Simulation summary

formula & symmetry & system & functional & remark & A$_{iso}$(¹⁰¹Ru) [MHz] & b(¹⁰¹Ru) [A∥ = a + 2b] [MHz] \\
\hline
monoclinic hafnium(IV) oxide & #14 & point defect Ru$_{\mathrm{i}}$, charge +3, spin 1/2, about Ci symmetry, nucleus: Ru with 6 O at 1.98 to 2.18 Å and 2 Hf at 2.58 Å, part of the defect and with the most spin & r2SCAN on HSE06 geometries & transition-metal guests' couplings missed their lab check; the orbital term is left out, and may be large & 88.0 & 31.5 \\
B4 zinc monoxide & - & point defect Ru$_{\mathrm{Zn}}$, charge +3, spin 1/2, about Cs symmetry, nucleus: Ru with 5 O at 1.77 to 2.08 Å, part of the defect and with the most spin & DD-PBE0 on HSE06 geometries & transition-metal guests' couplings missed their lab check; the orbital term is left out, and may be large & 68.9 & 33.2 \\